First-principles data

Task: estimate the HSE06 result for a neutral Sb-on-In antisite in InGa3Sb4 (space group Pm) (32-atom cell, from the pure elements) (remark: doubtful: it includes the strain energy of another functional's geometry).
Answer: defect formation enthalpy ΔH_f 1.87 eV

Q: What does HSE06 give for a neutral Ni-on-Zn antisite defect (next to 1 Ni, 2 Y and 9 Zn) in Zn11NiY (space group P-1) (pure-element reservoirs, 26-atom supercell) (remark: doubtful: it includes the strain energy of another functional's geometry)?
A: The defect formation enthalpy ΔH_f is -0.14 eV.

Task: estimate the HSE06+D3(BJ) result for a neutral I-on-Te antisite defect (site 3 of 7) in As5Te7I (space group P1) (pure-element reservoirs, 26-atom supercell) (remark: doubtful: it includes the strain energy of another functional's geometry).
Answer: defect formation enthalpy ΔH_f 0.14 eV

Task: estimate the BEEF-vdW result for a neutral Au vacancy (next to 6 Ba and 1 Pd) in AgAu2PdBa6 (space group R3) (pure-element reservoirs, 30-atom supercell) (remark: doubtful: it includes the strain energy of another functional's geometry).
Answer: defect formation enthalpy ΔH_f 1.51 eV

Q: What does PBEsol give for neutral Li at an interstitial site in ordered Sc0.5In0.5N (space group C2/c) (pure-element reservoirs, 32-atom supercell)?
A: The defect formation enthalpy ΔH_f is 2.95 eV.

Task: estimate the r²SCAN result for a neutral Pt-on-Zn antisite (12-fold site) in Pt5Zn6 (space group Immm) (33-atom cell, Zn-rich).
Answer: defect formation enthalpy ΔH_f 2.42 eV

Task: estimate the PET-MAD-S 1.6+D3(BJ) (machine-learned potential) result for a neutral Cd vacancy (site 2 of 3) in Cd3Hg3S5Se (space group P1) (36-atom cell, from the pure elements).
Answer: defect formation enthalpy ΔH_f 3.21 eV

Task: estimate the LDA result for a neutral S vacancy (site 1 of 3) in Pt2Ti2S3Se5 (space group Pm) (pure-element reservoirs, 24-atom supercell) (remark: doubtful: it includes the strain energy of another functional's geometry).
Answer: defect formation enthalpy ΔH_f 3.47 eV